| compound | symmetry | case | functional | remark | surface energy per unit area [J/m²] |
|---|---|---|---|---|---|
| V$_{2}$AuS$_{4}$ | Imm2 | (100) slab, d$_{slab}$ = 4.7 Å | PET-OMAD-S (machine-learned potential) | - | 1.10 |
| Cd$_{2}$In$_{2}$O$_{5}$ | R3m | (11$\bar{2}$0) slab, d$_{slab}$ = 5.3 Å | vdW-DF2 | doubtful: it includes the strain energy of another functional's geometry | 0.86 |
| Nb$_{2}$CrRu | P4/mmm | (110) slab, d$_{slab}$ = 8.7 Å | GGA-PBEsol | - | 2.87 |
| InAu$_{2}$Sb | P4/mmm | (110) slab, d$_{slab}$ = 5.6 Å | GGA-PBEsol | - | 0.50 |
| MgScRhPd | F-43m | (110) surface, 6.7 Å film | HISS | doubtful: it includes the strain energy of another functional's geometry | 1.48 |
| IrNi | R$\bar{3}$m | (10$\bar{1}$0) slab, d$_{slab}$ = 3.8 Å | r²SCAN+rVV10 | doubtful: it includes the strain energy of another functional's geometry | 3.00 |
| Y3MnAl3Ge2 | P-62m | (10-10) surface, 17.9 Å film | PET-OMat-S (machine-learned potential) | not the ground state | 1.17 |
| Pt3Au | Pmmm | (110) surface, 11.4 Å film | GGA-PBEsol | - | 1.64 |
| Cs$_{2}$AsF$_{5}$ | I4mm | (100) slab, d$_{slab}$ = 16.5 Å | GGA-PBEsol | - | 0.16 |
| Sc5Ru4Rh | P4/mmm | (101) surface, 9.3 Å film | optB88-vdW | doubtful: it includes the strain energy of another functional's geometry | 2.44 |
| MgPtAgGa | F-43m | (110) surface, 11.1 Å film | MS-PBEl | doubtful: it includes the strain energy of another functional's geometry | 0.93 |
| Cs2CeCl6 | P-3m1 | (0001) surface, 6.0 Å film | SCAN | doubtful: it includes the strain energy of another functional's geometry | 0.08 |